DFT results

We ran DFT (r2SCAN) on TiMo3 [Immm] and found that its rms group velocity of electrons at the Fermi energy is 5.87 10⁵ m/s, its ω_p (E ∥ a) is 6.66 eV, its plasma frequency along the b axis is 6.22 eV and its plasma frequency along the c axis is 5.16 eV. When YAuAl2 [Cmcm, no. 63] is calculated with DFT (r2SCAN), the rms group velocity of electrons at the Fermi energy is 6.26 10⁵ m/s, the ω_p (E ∥ a) is 3.50 eV, the plasma frequency along the b axis is 3.83 eV and the plasma frequency along the c axis is 3.65 eV. We ran DFT (r2SCAN) on SiTe2 [P-3m1, no. 164] and found that its rms group velocity of electrons at the Fermi energy is 5.37 10⁵ m/s, its ω_p (E ∥ a) is 4.27 eV, its plasma frequency along the b axis is 4.27 eV and its plasma frequency along the c axis is 2.42 eV. When ZrNbBe2 [Amm2, no. 38] is calculated with DFT (r2SCAN), the rms group velocity of electrons at the Fermi energy is 2.94 10⁵ m/s, the ω_p (E ∥ a) is 3.66 eV, the plasma frequency along the b axis is 3.46 eV and the plasma frequency along the c axis is 3.31 eV. We ran DFT (r2SCAN) on Ti4Rh3 [R-3, no. 148] and found that its rms group velocity of electrons at the Fermi energy is 2.33 10⁵ m/s, its ω_p (E ∥ a) is 2.61 eV, its plasma frequency along the b axis is 2.61 eV and its plasma frequency along the c axis is 3.36 eV. When Y4PtZn [F-43m, no. 216] is calculated with DFT (r2SCAN), the rms group velocity of electrons at the Fermi energy is 1.62 10⁵ m/s, the ω_p (E ∥ a) is 1.51 eV, the plasma frequency along the b axis is 1.51 eV and the plasma frequency along the c axis is 1.51 eV. When ZrAs2 [Pnma, no. 62] is calculated with DFT (r2SCAN), the rms group velocity of electrons at the Fermi energy is 4.42 10⁵ m/s, the ω_p (E ∥ a) is 2.09 eV, the plasma frequency along the b axis is 1.90 eV and the plasma frequency along the c axis is 1.14 eV. When Sc3IrC4 [C2/m] is calculated with DFT (r2SCAN), the rms group velocity of electrons at the Fermi energy is 3.31 10⁵ m/s, the ω_p (E ∥ a) is 2.66 eV, the plasma frequency along the b axis is 1.28 eV and the plasma frequency along the c axis is 2.31 eV. When PbMo6S8 [R-3] is calculated with DFT (r2SCAN), the rms group velocity of electrons at the Fermi energy is 1.46 10⁵ m/s, the ω_p (E ∥ a) is 1.15 eV, the plasma frequency along the b axis is 1.15 eV and the plasma frequency along the c axis is 1.49 eV. When Hf4NiP [P4/mcc, no. 124] is calculated with DFT (r2SCAN), the rms group velocity of electrons at the Fermi energy is 2.87 10⁵ m/s. When Ti3NbC4 [Pm-3m] is calculated with DFT (r2SCAN), the rms group velocity of electrons at the Fermi energy is 6.64 10⁵ m/s, the ω_p (E ∥ a) is 5.03 eV, the plasma frequency along the b axis is 5.03 eV and the plasma frequency along the c axis is 5.03 eV. We ran DFT (r2SCAN) on HfGe2 [P6_222, no. 180] and found that its rms group velocity of electrons at the Fermi energy is 7.53 10⁵ m/s, its ω_p (E ∥ a) is 5.42 eV, its plasma frequency along the b axis is 5.42 eV and its plasma frequency along the c axis is 4.99 eV. When Mo2RuB2 [Pnnm, no. 58] is calculated with DFT (r2SCAN), the rms group velocity of electrons at the Fermi energy is 2.83 10⁵ m/s, the ω_p (E ∥ a) is 2.86 eV, the plasma frequency along the b axis is 3.61 eV and the plasma frequency along the c axis is 4.08 eV. We ran DFT (r2SCAN) on Ti4SiN2 [Cmcm, no. 63] and found that its rms group velocity of electrons at the Fermi energy is 2.90 10⁵ m/s, its ω_p (E ∥ a) is 3.87 eV, its plasma frequency along the b axis is 2.04 eV and its plasma frequency along the c axis is 2.91 eV. We ran DFT (r2SCAN) on SrPtCd4 [P-6m2] and found that its rms group velocity of electrons at the Fermi energy is 7.16 10⁵ m/s, its ω_p (E ∥ a) is 4.74 eV, its plasma frequency along the b axis is 4.74 eV and its plasma frequency along the c axis is 6.61 eV. When Sc2ZrN3 [C2/m, no. 12] is calculated with DFT (r2SCAN), the rms group velocity of electrons at the Fermi energy is 8.61 10⁵ m/s, the ω_p (E ∥ a) is 5.59 eV, the plasma frequency along the b axis is 5.63 eV and the plasma frequency along the c axis is 5.51 eV. We ran DFT (r2SCAN) on Cu4Au3Al2 [P-1, no. 2] and found that its rms group velocity of electrons at the Fermi energy is 9.61 10⁵ m/s, its ω_p (E ∥ a) is 7.43 eV, its plasma frequency along the b axis is 6.99 eV and its plasma frequency along the c axis is 6.35 eV. We ran DFT (r2SCAN) on SrRh4Si3 [P4/mmm, no. 123] and found that its rms group velocity of electrons at the Fermi energy is 5.84 10⁵ m/s, its ω_p (E ∥ a) is 4.24 eV, its plasma frequency along the b axis is 4.24 eV and its plasma frequency along the c axis is 4.32 eV. We ran DFT (r2SCAN) on MgAuSb [F-43m, no. 216] and found that its rms group velocity of electrons at the Fermi energy is 6.42 10⁵ m/s, its ω_p (E ∥ a) is 2.58 eV, its plasma frequency along the b axis is 2.58 eV and its plasma frequency along the c axis is 2.58 eV. When Ra2Ge [Fm-3m] is calculated with DFT (r2SCAN), the rms group velocity of electrons at the Fermi energy is 2.98 10⁵ m/s. We ran DFT (r2SCAN) on Y4CoGa3 [Pmm2] and found that its rms group velocity of electrons at the Fermi energy is 3.15 10⁵ m/s, its ω_p (E ∥ a) is 3.20 eV, its plasma frequency along the b axis is 2.85 eV and its plasma frequency along the c axis is 1.49 eV. We ran DFT (r2SCAN) on ZrIn [P4/mmm] and found that its rms group velocity of electrons at the Fermi energy is 6.11 10⁵ m/s, its ω_p (E ∥ a) is 5.44 eV, its plasma frequency along the b axis is 5.44 eV and its plasma frequency along the c axis is 4.15 eV. When ordered RhSn0.5Si0.5 [Pmmn, no. 59] is calculated with DFT (r2SCAN), the rms group velocity of electrons at the Fermi energy is 8.02 10⁵ m/s. We ran DFT (r2SCAN) on Hf2Te3 [R-3, no. 148] and found that its rms group velocity of electrons at the Fermi energy is 4.42 10⁵ m/s, its ω_p (E ∥ a) is 3.19 eV, its plasma frequency along the b axis is 3.19 eV and its plasma frequency along the c axis is 0.76 eV.